First-principles data

| compound | symmetry | case | functional | result |
|---|---|---|---|---|
| YInGa2O6 | P-3m1 | - | GGA-PBEsol | elastic Debye temperature θ_D 509.2 K |
| monoclinic sodium hexafluoroscandate | - | (001) biaxial strain, ε_∥ = +2%, ε_⊥ = 0 | GGA-PBEsol | strain energy 2.430 meV/atom; average in-plane stress (tensile positive) 2.040 GPa |